Compound	Symmetry	Case	Functional	Remark	Result
reaction (Cp)* → cyclo[CCHCHCHCH]* + H* on Si-terminated TiSi(210) (axes b < c < a)	-	-	optB88-vdW//rev-vdW-DF2	not checked against measurements	reaction energy (each species adsorbed separately) 0.05 eV
gaseous SnCl3(OPh)⁻	-	doublet, anion of: trichloro(phenoxo)tin	ωB97X-D3(BJ)	-	largest Cl-Sn-O angle 101 degrees
otherwise H-covered Si(110)	-	band of the bend of SiH bonded to Ge and two Si (2 modes per cell) at the reacting site after the step Si2H6(g) → Si2H5* + H* (at two bonded surface atoms (bare Ge and bare Ge)), 1.3 nm² cell	rev-vdW-DF2	the product may have lower forms	harmonic wavenumber (intensity-weighted mean) 606 cm-1
Al₇InN₈	Cm, no. 8	calcium at the aluminum position (CaAl), chemically ordered alloy, 2a site, 4 N neighbors, mean bond length 1.91 Å	DD-RSH-CAM	-	distance from the Ca atom to its nearest neighbour, N (charge 0) 2.22 Å; displacement of the Ca atom from the lattice site (charge 0) 0.08 Å; distance from the Ca atom to its nearest neighbour, N (charge -1) 2.21 Å; displacement of the Ca atom from the lattice site (charge -1) 0.04 Å
amorphous SiO₂ with 4.1 OH per 100 Å² of surface	-	reaction [CH3O3S]* + MoO2Cl2 → Cl* + [CH3O3S]MoO2Cl at a full inhibitor layer of methanesulfonic acid (bound by MeSO3H + OH* → CH3SO3* + H2O; 3.4 per nm²), less one molecule per cell,, 10 Pa gas pressure, 1.45 nm² cell	transition-state theory on rev-vdW-DF2//r2SCAN+rVV10	not checked against measurements; one patch of a glass that a learned potential made; the slab has a lower form; with estimated vibrations	log10 of the rate constant of the reaction from the adsorbed state in s⁻¹ (400 °C) 0.7
gaseous ZrCl2(OMe)	-	name: dichloro(methoxo)zirconium	ωB97M-V//ωB97X-D3(BJ)	-	Zr 4d share of the orbital emptied by vertical ionization 68 %; Zr 5s share of the orbital emptied by vertical ionization 27 %; share of the orbital emptied by vertical ionization that lies outside the free atoms' occupied shells 4 %; root-mean-square radius of the orbital emptied by vertical ionization 1.6 Å
adlayer of CH₃ on the Al-terminated (110) surface of Al₃Ti	-	periodic surface cell of 1.4 square nanometres	rev-vdW-DF2	not checked against measurements	mean adsorption energy per adsorbate (negative if bound) (0.7 per nm²) -1.94 eV; mean adsorption energy per adsorbate (negative if bound) (4.3 per nm²) -1.98 eV; mean adsorption energy per adsorbate (negative if bound) (5.7 per nm²) -1.94 eV
amorphous Ta2O5 with 4.7 OH per nm²	-	reaction O-H* + Ru(EtCp)2 → O-Ru(EtCp)* + EtCpH (Ru(EtCp)2 = bis(ethylcyclopentadienyl)ruthenium) at a full inhibitor layer of aniline (bound by aniline + OH* → C6H6N* + H2O; 3.9 per nm²), less one molecule per cell,, 1.27 nm² cell	rev-vdW-DF2//r2SCAN+rVV10	not checked against measurements; from a constrained structure, not a true saddle; one patch of a glass that a learned potential made; the slab has a lower form	transition-state energy (relative to the separated reactants) 0.45 eV; shift of the transition-state energy by the inhibitor (inhibited less uninhibited surface, each at its best site) 0.17 eV
cleavage of the Si–C bond in Si(OH)F₂-CH₂SiH₃ (model cluster for SiC or SiCO) by aqueous F⁻	-	associative pathway, 3 additional explicit waters, etchant concentration 1 mol/L	LC-ωPBE-D3(BJ)/SMD//B3LYP-D4	this method missed its lab check; the change with temperature is unreliable	log10 of the Eyring rate per bond in s⁻¹ (80 °C, 1 mol/L of etchant) -10.7
interstitial O₂ in a-In₂O₃	-	void-adjacent site, q = 0 geometry: triplet O₂, d(O–In) = 2.50 Å, no metal bond on the second O	DD-PBE0	a learned potential made the glass; not checked against measurements, and a related check on crystals missed; one site in one model; includes a lasting rearrangement of the glass	transition level below conduction band (0/-2) 0.88 eV; transition level below conduction band (-1/-2) 0.42 eV
Al(111) whose terrace holds 0.9 H atoms per nm²	-	etch step *Al + *H → AlH(g) (the Al is an adatom, and takes H from the terrace), in-plane supercell area: 1.10 nm2	transition-state theory on r2SCAN+rVV10	not checked against measurements; the products lie above the transition state; the saddle may be that of another motion	log10 of the rate constant of crossing the barrier in s⁻¹ (25 °C) 10.8; log10 of the rate constant of crossing the barrier in s⁻¹ (250 °C) 11.9
InGaZnO₄ in a low-density amorphous state at 5.24 g/cm³	-	O atom (bonded to 3 In and 1 Zn; 3.32 Å from the defect) at an O vacancy holding one H (charge +1; as H on metal; the missing O was bonded to 1 In, 1 Ga and 1 Zn; nearest metals Ga at 1.6 Å, Zn at 2.1 Å, In at 2.5 Å, Zn at 3.0 Å and In at 3.6 Å)	r2SCAN	not checked against measurements; a learned potential made the glass; without the cell's charged background, about 0.2 eV higher per unit of positive charge; with the core hole its sign may differ	initial-state O 1s binding-energy shift (relative to its element's mean in the defect-free film) 0.10 eV; initial-state O 1s binding-energy shift (relative to the same atom without the defect) 0.11 eV
SiI₃ adsorbed on the mixed cobalt/silicon-terminated (100) face of CoSi already covered with 7.7 oxygen atoms per square nanometer	-	periodic surface cell of 1.17 square nanometres	optB88-vdW//rev-vdW-DF2	the same calculation in rev-vdW-DF2 missed its lab check on clean surfaces; the surface itself rearranges; the layer rearranges into a lower form than its reference; the layer has a lower arrangement that the search missed	formation energy (against HI(g), SiH4(g) and H2(g)) -4.10 eV
Mo-site Ga in free-standing 2H-MoS₂ single layer	-	-	rev-vdW-DF2	-	most stable charge with Fermi level in mid gap 0.00 e
bare Ru(0001) against SiOCH (modelled by methylated amorphous SiO₂ with 2.8 Si-CH₃ and 1.4 OH per nm²)	-	initial uptake of (1,3-cyclohexadiene)(p-cymene)ruthenium after the inhibitor aniline (100 Pa; a layer with a one-molecule gap in each cell wherever it stays), precursor supplied at 10 Pa	transition-state theory on optB88-vdW//r2SCAN+rVV10 (no better than guessing on published processes)	r2SCAN+rVV10 missed its lab check on sticking probabilities; first steps on ideal surfaces, not a film's selectivity; one patch of a glass that a learned potential made; the limits are for a further step that takes 1 s or no time; the slab may have a lower form; this approach missed its lab check on selectivity; uptake on Ru(0001) may be too high; uptake on SiOCH is rough	lower limit of log10 of the uptake rate on Ru(0001) over that on SiOCH (150 °C) 5.0; lower limit of log10 of the uptake rate on Ru(0001) over that on SiOCH (250 °C) 5.4; lower limit of log10 of the uptake rate on Ru(0001) over that on SiOCH (350 °C) 5.7; upper limit of log10 of the uptake rate on Ru(0001) over that on SiOCH (150 °C) 10.7; upper limit of log10 of the uptake rate on Ru(0001) over that on SiOCH (250 °C) 12.5; upper limit of log10 of the uptake rate on Ru(0001) over that on SiOCH (350 °C) 13.7
tetragonal ZrO₂:Ti (P42/nmc, Ti at 12.5% of cations)	-	0% biaxial strain relative to the polar phase's (001) plane, lowest-energy orientation for this phase, one Zr₂₈Ti₄O₆₄ SQS cell	r2SCAN+rVV10	the tetragonal cell is distorted, and is tetragonal only on average	density 5.845 g/cm³; effective polar phonon frequency 207 cm-1